We ran HSE06 on r2SCAN geometries on heavily vanadium-doped 3C-SiC (F-43m, doping concentration 1.5×10²¹ cm⁻³, 3.12% C-site substitution) (ordered neutral dopants, r2SCAN lattice parameters of the pristine host, site symmetry 3m, spin-orbit coupling neglected) (remark: not checked against measurements; the valence band edge is ill-defined) and found that its computed mean energy of the second-lowest minority-spin V d level in the gap (above the valence band edge) is 1.03 eV, its computed bottom of the second-lowest minority-spin V d level in the gap (above the valence band edge) is 1.01 eV, its computed top of the second-lowest minority-spin V d level in the gap (above the valence band edge) is 1.05 eV, its filling of the second-lowest minority-spin V d level in the gap is 100 % and its share on V of the second-lowest minority-spin V d level in the gap is 40 %.